Computed values

Formula, System, Functional, Remark, ΔG° at 25 °C [kJ/mol]
"aqueous conversion of [Y(C2H6O7P2)(H2O)7]⁺ (capped square antiprismatic, singlet, ligand bound by 2 phosphoryl O, protonated at alcohol O and phosphoryl O ×2) to [Y(C2H6O7P2)(H2O)5]⁺ (capped trigonal prismatic, singlet, ligand bound by 2 phosphoryl O, protonated at alcohol O and phosphoryl O ×2)", "balanced by liquid water; ligand, in any protonation state: 1-hydroxyethane-1,1-diphosphonate", ωB97M-V/SMD//B3LYP-D4 with no outer waters, not checked against measurements, -9.3